DFT results

crystal	space group	system	method	remark	result
monoanion [CrO3(OH)]⁻ in water solution	-	tetrahedral configuration, multiplicity 1	ωB97M-V/SMD//B3LYP-D4 with 12 explicit outer waters	-	mean total intrinsic atomic orbital charge on the outer waters -0.14 e
paired Al_Hf and V_O at the 180° DW on (010) in o-Hf0.5Zr0.5O2 (Pca2_1)	-	unchanged tetragonal pattern, no offset of the polar layers, alternating (001) cation layers, defect complex of charge +1 at (0, 0, 0) and (-0.25, -0.25, 0.25) in the nonpolar parent's unit cell, 3-coordinated O site, one complex per 53 Å² of domain wall	PBEsol on r2SCAN+rVV10 geometries	not checked against measurements; uncorrected for its images' field, which can attract the wall	size of its energy difference between the two domains 0.072 eV
3C-SiC (F-43m) containing 1.5×10²¹ cm⁻³ of substitutional Te_Si (3.12% of the Si sublattice)	-	ordered neutral dopants, r2SCAN lattice parameters of the pristine host, site symmetry -43m, spin-orbit coupling neglected	r2SCAN	the same calculation in HSE06 missed its lab check; another form is close in energy, and other methods may prefer it	optical effective mass (undoped host with as many electrons in rigid bands) 0.413 m_e; unscreened plasma energy (undoped host with as many electrons in rigid bands) 3.18 eV
amorphous oxide with a metal composition of In:Ga:Zn = 3:1:2	-	In atom (bonded to 5 O and 1 H; to 6 O without the defect; 2.15 Å from the defect) at an O vacancy holding two H (charge 0; as two H on metals; the missing O was bonded to 4 In; nearest metals In at 1.9 Å, In at 2.2 Å, In at 2.4 Å, In at 2.4 Å and Ga at 3.4 Å)	r2SCAN	such values missed their lab check, which had only other elements; a learned potential made the glass	quadrupole coupling C_Q of ¹¹⁵In 216 MHz; field-gradient asymmetry η 0.79
gas-phase reaction Ga(tBu)3 → GaH(tBu)2 + Me2C=CH2	-	-	PBE0-D3(BJ)	not checked against measurements	reaction enthalpy at 298 K 81.4 kJ/mol; reaction entropy at 298 K and 1 bar 202 J/(mol K)
Al(N(CH3)3) adsorbed on Ir(111)	-	-	rev-vdW-DF2	this method missed its lab check	formation energy (against Al(s), CH4(g), NH3(g) and H2(g)) -0.48 eV
initially clean W(110) with 10.6 F atoms added per nm²	-	recoil ejection of F from the surface, 0.85 nm² slab at 0 K, outermost F with 2 bonds to substrate W, launched at 5.636 eV along the outward normal, single run	r2SCAN molecular dynamics	-	greatest force pulling the F back 3.41 eV/Å; rise of the F at the greatest force 0.62 Å; angle of its flight from the normal (as the F comes clear) 0 degrees; kinetic energy of its lateral motion (as the F comes clear) 0.00 eV; kinetic energy of the slab (as the F comes clear) 0.20 eV; largest displacement in the slab (as the F comes clear) 0.16 Å
gas-phase dissociative ionization e⁻ + Sb(NMe2)2 → Sb(NMe2) + NMe2⁺ + 2 e⁻	-	-	ωB97M-V//ωB97X-D3(BJ)	not checked against measurements; a ground state's spin is unsure; the ion is taken intact, though it has a lower isomer	thermochemical threshold energy at 0 K 10.89 eV
wurtzite AlN	P63mc	Cl on N's site, charge +2, no free-carrier scattering, 1e20 defects/cm³, averaged over directions	PBEsol (partly with r2SCAN force constants) + T-matrix and Boltzmann transport	the same calculation in r2SCAN missed its lab check on dopants that give free carriers; the defect's scattering is probably a little low	lattice thermal conductivity at 200 K 237 W/(m K); lattice thermal conductivity at 400 K 113 W/(m K); lattice thermal conductivity at 600 K 78.7 W/(m K)
gas-phase dissociation SnMe2(NMe2) → SnMe(NMe2) + CH3	-	-	ωB97M-V//ωB97X-D3(BJ)	not checked against measurements	bond dissociation energy at 0 K 1.23 eV
amorphous oxide with a metal composition of In:Ga:Zn = 10:1:1	-	In atom (neighbours O at 2.04, 2.06, 2.07, 2.21 and 2.23 Å; nearest metal In at 3.08 Å; 4.57 Å from the defect) at an O vacancy (charge +1; the missing O was bonded to 3 In; nearest metals In at 1.7 Å, In at 2.2 Å, In at 2.3 Å, In at 3.2 Å and In at 3.6 Å)	LAK on r2SCAN geometries	a learned potential made the glass; this form is never the stable one in HSE06	net s spin on the atom (in its PAW sphere) 0.002 electrons; net p spin on the atom (in its PAW sphere) 0.002 electrons; net d spin on the atom (in its PAW sphere) 0.001 electrons
bare ruthenium (0001) substrate	-	band of the antisymmetric N-H stretch of NH2 bonded to two Ru (one mode per cell) at the reacting site after the step NH3 → NH2* + H* (NH3 dissociates at a bond to H), cell area 1.0 nm²	r2SCAN+rVV10	not checked against measurements; the product may have lower forms	infrared intensity (per cell, field normal to the surface) 0.2 km/mol
atomic Cl adsorbed on InP(100)-(2×2), ending in P dimers with one H each	-	coverage of 0.72 nm⁻²	r2SCAN+rVV10	not checked against measurements; a self-trapped state could be lower; the gap nearly closes, so it's sensitive to the cell and method	adsorption energy (negative if bound) -2.41 eV; adsorption energy (against half a free Cl2 molecule) -1.10 eV
dissociation of adsorbed cyclo[C(CH3)CH2CH2CH2CH2] into cyclo[C(CH3)CH2CH2CH2CH]* and H* on Al/Sc-terminated Al3Sc(111)	-	-	optB88-vdW//rev-vdW-DF2	the same calculation in rev-vdW-DF2 missed its lab check	activation barrier from the adsorbed reactant 0.54 eV
BaTiO3 with the perovskite structure	-	(001) epitaxial film at a biaxial misfit strain of 0%, R3m phase, pseudocubic axes chosen so that a ≤ b	r2SCAN+rVV10	this method missed its lab check; the cell is polar, so this may be a frozen ferroelectric's response; r2SCAN+rVV10 missed a lab check of how strain shifts anatase's soft mode	soft-mode frequency along a 175 cm-1; soft-mode frequency along b 175 cm-1; soft-mode frequency along c 177 cm-1; soft-mode share of the ionic permittivity along a 0.15; soft-mode share of the ionic permittivity along b 0.15; soft-mode share of the ionic permittivity along c 0.21
diamond cubic silicon	Fd-3m	S_{Si}–Sn_{Si} pair, total magnetization (μB): 0 for q = +2, 1 for q = +1	HSE06	such values missed their lab check	relaxation energy (charge +2, from the geometry of charge +1) 0.03 eV; Huang Rhys factor (charge +2, from the geometry of charge +1) 1.4; effective phonon energy (charge +2, along the +2/+1 configuration coordinate) 25 meV; relaxation energy (charge +1, from the geometry of charge +2) 0.03 eV; Huang Rhys factor (charge +1, from the geometry of charge +2) 1.3; effective phonon energy (charge +1, along the +2/+1 configuration coordinate) 23 meV
amorphous SiO2 with 4.1 F per nm²	-	Mo(CO)6 adsorbed, 1.45 nm² cell, gas at 10 Pa	transition-state theory on ωB97M-V//r2SCAN+rVV10	not checked against measurements; one patch of a glass that a learned potential made; the slab has a lower form	log10 of the equilibrium fractional coverage by the intact molecule, ignoring reactions (250 °C) -7.6
one added water molecule (whole or as two hydroxyls) in amorphous In-Ga oxide (In:Ga = 1:2)	-	at a site beside a void where it rests at charge 0 as two hydroxyls, with O bonded to Ga at 1.97 Å, In at 2.20 Å, In at 2.64 Å, and O bonded to Ga at 1.90 Å, Ga at 1.97 Å	DD-PBE0	a learned potential made the glass; not checked against measurements, and a related check on crystals missed; one site in one model	energy as two hydroxyls less that as the whole molecule -1.23 eV
CH2CNCH2 adsorbed on Al/Rh-terminated RhAl(110)	-	-	RPBE//rev-vdW-DF2	the same calculation in rev-vdW-DF2 missed its lab check	formation energy (against CH4(g), NH3(g) and H2(g)) 5.35 eV
gas-phase dissociative ionization e⁻ + GaF3(OMe2) → GaF3 + Me2O⁺ + 2 e⁻	-	-	B2GP-PLYP-D3(BJ)//ωB97X-D3(BJ)	not checked against measurements	thermochemical threshold energy at 0 K 11.18 eV
Co(CO)3(NO)(ads) on Co(0001)	-	-	optB88-vdW//rev-vdW-DF2	the same calculation in rev-vdW-DF2 missed its lab check; a ligand is bound by another atom than usual; some starts fell apart, so it may be short-lived	adsorption energy (negative if bound) -2.75 eV; formation energy (against Co(s), CH4(g), H2O(g), NH3(g) and H2(g)) 5.49 eV
bare noncrystalline Al2O3	-	bis(ethylcyclopentadienyl)ruthenium adsorbed on a full inhibitor layer of (dimethylamino)trimethylsilane (bound by SiMe3(NMe2) → SiC4H12N* + CH3*; 0.9 per nm²), 1.11 nm² supercell	transition-state theory on optB88-vdW//r2SCAN+rVV10	not checked against measurements; one patch of a glass that a learned potential made; with estimated vibrations	Arrhenius activation energy of molecular desorption (250 °C) 1.41 eV; log10 of the rate constant of molecular desorption in s⁻¹ (150 °C) 1.4; log10 of the rate constant of molecular desorption in s⁻¹ (250 °C) 4.6; log10 of the rate constant of molecular desorption in s⁻¹ (350 °C) 6.8
Mo(110) (clean surface)	-	reaction HfCp(OMe)3 → Hf(OMe)3* + C5H5* (HfCp(OMe)3 = (cyclopentadienyl)trimethoxohafnium), 1.12 nm² supercell	RPBE//r2SCAN+rVV10	not checked against measurements	reaction energy (from the separated reactants to the adsorbed products) -0.76 eV
extra Ca atom in ordinary-density amorphous SiO2 built by bond switching	-	charge +2, Fermi level at the gap centre, ⟨lowest-energy site⟩ averaged over the simulation cells	r2SCAN+rVV10 on r2SCAN geometries	not checked against measurements; the glass is a bond-switching model	solution energy (against bulk Ca) -2.17 eV; solution energy (against a free Ca atom) -4.41 eV